Calculated properties

Formula  Space group  System  Method  Remark  Result
Tl5I2Cl3  C2/m  (001) surface  r²SCAN+rVV10  about 0.5 eV less on a face of like energy  semilocal electron affinity 3.09 eV; semilocal ionisation energy 5.44 eV
ErPd5Si  P4/mmm  -  r²SCAN  4f levels left out  calculated band gap 0.00 eV
CdCuO4V  Cmcm, #63  -  GGA-PBEsol  -  net moment 0.00 μB/atom
Ni2TiGe  Fm-3m  (110) surface  r²SCAN  on (110), N next to Ti, H to Ni and Ti  energy of NH3's fragments side by side in r2SCAN -1.68 eV
ordered Hf0.2Ti0.8N  I4/m, #87  -  r²SCAN  -  bulk modulus 285 GPa
O2Rb2Sn  P-1, #2  -  HSE06  -  calculated band gap 2.26 eV
AgCdCuSiTe4  I-4, #82  -  r²SCAN+rVV10  -  bulk modulus 52 GPa
SSc6Se2  P-31m, #162  -  r²SCAN+rVV10  -  elongation of the equilibrium shape 1.3; flatness of the equilibrium shape 1; share of the equilibrium shape on its main form of face 92 %; mean surface energy of the equilibrium shape 0.885 J/m²; formation energy of a 5 nm particle -1.080 eV per atom; sphericity of the equilibrium shape 0.83